orthorhombic ZrRhPdAg [Pmmm] by DFT-PBEsol => R(589 nm) 62.58 %, real refractive index (589 nm) 6.004, extinction coefficient k at 589 nm 3.889, real refractive index (193 nm) 1.200, extinction coefficient k at 193 nm 2.021